Computed values

Task: estimate the PBE result for hexagonal In₂LaO₆Sc in P6̄m2.
Answer: lowest optical phonon at the zone centre (negative if imaginary) -215.6 cm⁻¹

Task: estimate the LAK result for rhombohedral Bi₂GaIn in R3m.
Answer: volume 39 Å³ per atom

Task: estimate the HSE06 result for a sheet of SnGeSb4Te8 (+0.8% uniaxial strain in its plane, at right angles to a shortest lattice vector) (remark: doubtful).
Answer: electron affinity 5.0 eV

Q: What does LDA give for cubic AlMn₂Nb in Fm3̄m (biaxially strained by +1% in the (001) plane, cell otherwise fixed)?
A: The density of states within about 0.2 eV of the Fermi level is 0.854 states/eV per atom, the mean Fermi velocity is 2.185 10⁵ m/s, the spin polarisation near the Fermi level is -86.98 % and the largest spin moment on one atom is 1.111 μB.